{"compound": "Mn2NiHgAl4", "space_group": "Pmmm", "method": "r²SCAN", "density of states within about 0.2 eV of the Fermi level [states/eV per atom]": 0.395, "spin polarisation near the Fermi level [%]": -14.54, "largest spin moment on one atom [μB]": 3.138}
{"compound": "CuAg2Sn", "space_group": "No. 225", "method": "PBE", "density of states within about 0.2 eV of the Fermi level [states/eV per atom]": 0.224, "mean Fermi velocity [10⁵ m/s]": 11.59, "elastic constant C11 [GPa]": 74.62, "elastic constant C12 [GPa]": 85.64, "elastic constant C44 [GPa]": 32.74, "Drude plasma energy (mean over directions) [eV]": 6.587}
{"compound": "CeO", "space_group": "No. 225", "method": "WC", "remark": "doubtful", "density of states within about 0.2 eV of the Fermi level [states/eV per atom]": 1.486}
{"compound": "MoReTe4", "space_group": "P-6m2", "method": "LDA", "density of states within about 0.2 eV of the Fermi level [states/eV per atom]": 0.660, "spin polarisation near the Fermi level [%]": 5.75}
{"compound": "Ba2ZrTiSe6", "space_group": "No. 164", "system": "under 4.5 GPa pressure", "method": "LAK", "density of states within about 0.2 eV of the Fermi level [states/eV per atom]": 0.231}
{"compound": "Fe4STe3", "space_group": "No. 38", "method": "PW91", "density of states within about 0.2 eV of the Fermi level [states/eV per atom]": 0.734, "spin polarisation near the Fermi level [%]": -2.68, "largest spin moment on one atom [μB]": 1.804}
{"compound": "Ta2Nb2CN3", "space_group": "No. 12", "method": "r²SCAN", "density of states within about 0.2 eV of the Fermi level [states/eV per atom]": 0.298}
{"compound": "rocksalt HfN", "system": "+2.4% biaxial strain in (001), no Poisson relaxation", "method": "optB88-vdW", "density of states within about 0.2 eV of the Fermi level [states/eV per atom]": 0.315, "mean Fermi velocity [10⁵ m/s]": 10.53, "energy relative to the unstrained cell [meV/atom]": 27.11, "mean in-plane stress, positive in tension [GPa]": 14.61}